* amorphous SiO$_{2}$ with 4.1 OH/nm², band of the bend of OH bonded to Si (mixed with the Si-O stretch of OH bonded to Si; motion of the slab's own bonds; the 3rd highest in wavenumber of 3 such; 2 modes per cell) at the reacting site before the step O-H* + SiH3(NiPr2) → O-SiH3* + HNiPr2, cell covering 1.5 square nanometres: r2SCAN+rVV10 (remark: not checked against measurements; one small patch, and a learned potential made the glass) integrated IR absorption intensity per cell, polarised along the surface normal 81 km/mol
* pristine Mo(110), band of the Al-C stretch of CH3 bonded to Al and Mo (mixed with the Mo-C stretch of CH3 bonded to Al and Mo; one mode per cell) at the reacting site after the step AlMe3 → AlMe2* + Me*, cell covering 1.1 square nanometres: rev-vdW-DF2 (remark: not checked against measurements; the product may have lower forms) integrated IR absorption intensity per cell, polarised along the surface normal 2.9 km/mol
* pristine Ru(0001), band of the Ru-C stretch of CH bonded to two C and Ru (mixed with the skeletal bend at CH bonded to two C and Ru; one mode per cell) at the reacting site before the step C5H5* → C5H4* + H* (earlier: Cp is adsorbed alone), cell covering 1.0 square nanometres: rev-vdW-DF2 (remark: not checked against measurements) integrated IR absorption intensity per cell, polarised along the surface normal 0.0 km/mol
* pristine Rh(111), band of the Rh-C stretch of CH3 bonded to Al and Rh (one mode per cell) at the reacting site before the step Cl* + AlMe2* → AlMe2Cl (earlier: AlMe2Cl monomer dissociates at its bond to Cl), cell covering 1.0 square nanometres: rev-vdW-DF2 (remark: not checked against measurements) integrated IR absorption intensity per cell, polarised along the surface normal 0.8 km/mol
* W(110)-(2×1)-O with O in threefold hollows at half-monolayer coverage, band of the antisymmetric W-O stretch of O bonded to Si and three W (the lower in wavenumber of 2 such; one mode per cell) at the reacting site after the step SiMe3(NMe2) → SiMe3* + NMe2*, cell covering 1.1 square nanometres: rev-vdW-DF2 (remark: not checked against measurements; the product may have lower forms) integrated IR absorption intensity per cell, polarised along the surface normal 0.1 km/mol
* adsorbate-free Si$_{0.5}$Ge$_{0.5}$(001)-2×1, band of the rock of SiH2 bonded to C and Si (mixed with the motion of the slab's own bonds; Si-Si stretch of SiH2 bonded to C and Si; one mode per cell) at the reacting site after the step SiH3CH3(g) → SiH2CH3* + H* (at the two atoms of one dimer (bare Si and bare Si)), cell covering 2.5 square nanometres: r2SCAN+rVV10 (remark: not checked against measurements; the product may have lower forms) integrated IR absorption intensity per cell, polarised along the surface normal 0.2 km/mol
* pristine Ir(111), band of the antisymmetric N-C stretch of CH3 bonded to N (mixed with the rock of CH3 bonded to N; the higher in wavenumber of 2 such; one mode per cell) at the reacting site before the step NMe2* + H* → HNMe2 (earlier: HNMe2 dissociates at a bond to H), cell covering 1.0 square nanometres: r2SCAN+rVV10 (remark: not checked against measurements) integrated IR absorption intensity per cell, polarised along the surface normal 0.0 km/mol
* Si(111) surface with all other sites capped by H, band of the twist of SiH2 bonded to two Si (mixed with the rock of SiH3 bonded to Si; one mode per cell) at the reacting site after the step Si2H6(g) → Si2H5* + H* (at two neighbouring top atoms (bare Si and bare Si)), cell covering 1.2 square nanometres: DFT (PBEsol) (remark: not checked against measurements; the product may have lower forms; rough, from few k-points) total in-plane IR intensity per cell (both components added) 6.4 km/mol